Calculations on ThCr2Si2-type SmCo₂P₂ with DFT (r2SCAN) yield a net moment without 4f moments of 0.00 μB per formula unit.
Calculations on Dy₃CoAlS₇ (P6₃) with DFT (r2SCAN) yield a net moment without 4f moments of 0.00 μB per formula unit.